crystal & symmetry & method & frequency of the lowest Γ-point optical mode (negative values denote imaginary frequencies) [cm^-1] & average lattice thermal conductivity at 300 K [W m⁻¹ K⁻¹] & κ$_{lat}$ ⊥ c at 300 K [W m⁻¹ K⁻¹] & c-axis lattice thermal conductivity at 300 K [W m⁻¹ K⁻¹] & isotopically pure lattice thermal conductivity κ$_{pure}$ at 300 K, averaged over x, y and z [W m⁻¹ K⁻¹] \\
\hline
Cd6S5Te & P3m1 & PET-OMat-S (machine-learned potential) & 22.19 & 4.052 & 4.513 & 3.131 & 4.151 \\